First-principles data

- dissociation of adsorbed Si3H8 into adsorbed SiH3SiH2SiH2 and H on Br-covered, Si-terminated tetragonal MoSi2(112) (6.5 Br nm⁻²), 1.24 nm² surface supercell: r2SCAN+rVV10//rev-vdW-DF2 (remark: the same calculation in rev-vdW-DF2 missed its lab check on clean surfaces' barriers; the surface itself rearranges; the layer has a lower arrangement that the search missed; the layer rearranges into a higher form than its reference, and a lower one may exist) activation barrier from the adsorbed reactant 1.07 eV
- reaction Rh(EtCp)(CO)2* → Rh(EtCp)(CO)* + CO* on Rh(111) precovered with 10.2 H per nm², 1.57 nm² surface supercell: optB88-vdW//rev-vdW-DF2 (remark: the same calculation in rev-vdW-DF2 missed its lab check on clean surfaces' barriers) activation barrier from the adsorbed reactant 0.00 eV, energy of the transition state relative to the gas-phase reactant -3.14 eV, energy of the transition state less that on the clean surface, both relative to the gas 0.24 eV
- the reaction cyclo[C(CH2CH3)(SiI2)CHCHCHCH]* → cyclo[C(CH2CH3)(SiI)CHCHCHCH]* + I* on Co/Si-terminated CoSi2(110): r2SCAN+rVV10//rev-vdW-DF2 (remark: the same calculation in rev-vdW-DF2 missed its lab check) activation barrier from the adsorbed reactant 0.15 eV
- surface reaction CH2NCH* → CH2NC* + H* over η2-CuAl(001) (Al/Cu termination, b < c < a setting): rev-vdW-DF2 (remark: this method missed its lab check) activation barrier from the adsorbed reactant 1.53 eV
- the reaction CH3CH(CH3)OH* → CH3CH(CH3)O* + H* on Ru(0001) precovered with 9.8 O per nm², 1.02 nm² cell: r2SCAN+rVV10//rev-vdW-DF2 (remark: the same calculation in rev-vdW-DF2 missed its lab check on clean surfaces' barriers) activation barrier from the adsorbed reactant 1.45 eV, energy of the transition state less that on the clean surface, both relative to the gas 0.34 eV
- the reaction Hacac* → acac* + H* on Al-terminated Ni2Al3(10-11), Hacac: acetylacetone (enol), acac: acetylacetonate: rev-vdW-DF2 (remark: this method missed its lab check) activation barrier from the adsorbed reactant 1.13 eV, energy of the transition state relative to the gas-phase reactant -1.69 eV
- reaction Ni(iPr-amd)2* → Ni(iPr-amd)* + iPr-amd* on Al/Ni-terminated NiAl(110) precovered with 12.2 Al per nm², 1.64 nm² cell, iPr-amd: N,N'-diisopropylacetamidinate: r2SCAN+rVV10//rev-vdW-DF2 (remark: the same calculation in rev-vdW-DF2 missed its lab check on clean surfaces' barriers; the surface itself rearranges; the saddle has no imaginary mode on a rigid slab) activation barrier from the adsorbed reactant 0.34 eV
- the reaction H2O2* → 2 OH* on Ir(111) precovered with 7.8 Cl per nm², 1.03 nm² cell: optB88-vdW//rev-vdW-DF2 (remark: the same calculation in rev-vdW-DF2 missed its lab check on clean surfaces' barriers; the layer rearranges into a higher form than its reference, and a lower one may exist; the saddle has no imaginary mode on a rigid slab; the search may have missed a lower arrangement of the layer; the saddle is mainly another motion than the bond's breaking) activation barrier from the adsorbed reactant 0.16 eV, reverse activation barrier from the separately adsorbed products 2.05 eV